DFT results

Calculations on Cu5AgZnO8 in Immm with r2SCAN meta-GGA (remark: doubtful: the cell and its end members may not have kept one structure) yield an enthalpy of mixing ΔH_mix from the Fm-3m end members Cu6ZnO8 and Ag6ZnO8 of 2.476 meV/atom.